First-principles data

When dissociative electron attachment to gas-phase InCl(OH₂) yielding Cl⁻ and In(OH₂) is calculated with r2SCAN-D4//ωB97X-D3(BJ) (remark: not checked against measurements), the 0 K thermochemical threshold energy is 1.09 eV.

When the gas-phase dissociation BCl3(PH3)⁺ (in loosely held pieces) → BCl2(PH3) + Cl⁺ is calculated with ωB97M-V//ωB97X-D3(BJ) (remark: not checked against measurements; DFT may falsely share the charge between the ion's pieces), the dissociation energy (T = 0 K) is 8.07 eV.